DFT results

| compound | symmetry | case | expt. | theory | remark | result |
|---|---|---|---|---|---|---|
| orthorhombic Pd$_{2}$Bi | Cmc2$_{1}$, no. 36 | - | - | r2SCAN+SOC | - | average volume per atom 19.1 Å³ per atom |
| Hf2MoPb | P4/mmm | - | - | revTPSS | - | formation energy from the elements -0.12 eV per atom |
| tetragonal Ni$_{12}$AlSi$_{3}$ | P4/mmm, no. 123 | - | - | AM05 | - | N(E) within ~0.4 eV of E$_{F}$ 0.816 states/eV per atom |
| tetragonal In$_{3}$P$_{2}$As | I$\bar{4}$m2, no. 119 | - | - | GGA-PBEsol | doubtful: the gap is so narrow that the bands may be inverted | m$_{e}$* 0.02 m0 |
| orthorhombic Ir$_{2}$AgRu$_{4}$ | Imm2, no. 44 | - | - | r²SCAN | - | average volume per atom 14.3 Å³ per atom |
| trigonal LaScH$_{2}$ClI$_{3}$ | P3m1, no. 156 | - | - | MACE-MPA-0+D3(BJ) (machine-learned potential) | - | elastic stiffness coefficient c$_{44}$ 12.56 GPa; Poisson's ratio (Hill) 0.239 |
| orthorhombic In$_{3}$B$_{2}$SbAs$_{4}$ | Imm2, no. 44 | -2.4% axial strain in the [100] direction | - | PET-OMAD-S (machine-learned potential) | - | energy difference ΔE with respect to the unstrained lattice 3.043 meV per atom; uniaxial stress (tension positive) -1.722 GPa |
| orthorhombic Al$_{2}$Se$_{3}$ | Pna2$_{1}$, no. 33 | under 6 GPa pressure | Al2Se3 (wurtzite, P63mc) at ambient pressure: band gap = 3.1 eV (298 K) | GW (G0W0@r2SCAN) | - | calculated band gap 1.81 eV |